DFT results

We ran DD-r2SCAN on a nearest-neighbor W_Hf–Va_O pair in baddeleyite-type hafnium oxide (O site with 3 Hf at avg. 2.08 Å, spin moment 2 μB for charge +2 and 1 μB for charge +1, metastable state at charges +2 and +1) (remark: the host also self-traps holes; such values missed their lab check) and found that its emission width at 0 K (hole capture at charge +1) is 0.46 eV.